Simulation summary

Within r²SCAN, Co2GeSi (P21) is found to have a volume of 11.2 Å³ per atom. Within r²SCAN+U, FeIn2VO6 (Pca21) is found to have a volume of 11.9 Å³ per atom. Within HSE06, orthorhombic K₂CoO₃ (Cmce) is found to have a magnetic moment of 0.00 μB per atom. Within r²SCAN, monoclinic Ba₃Cu₂Ga (C2/m) is found to have a formation energy of -0.16 eV per atom. Within r²SCAN, cubic Ti₃Mn₃C (Fd-3m) is found to have a volume of 13.5 Å³ per atom. Within r²SCAN, hexagonal La₃Au₅Si₂ (P-6m2) (nonmagnetic calculation) is found to have a density of 10.21 g/cm³, a cohesive energy of 4.59 eV/atom and a states at Fermi level of 0.524 per eV per atom. Within HSE06, orthorhombic Fe₃V₂O₈ (Cmc2₁) is found to have a magnetic moment of 0.00 μB per atom. Within r²SCAN+rVV10, monoclinic CeScCdH₇ (Pm) is found to have a volume of 10.2 Å³ per atom.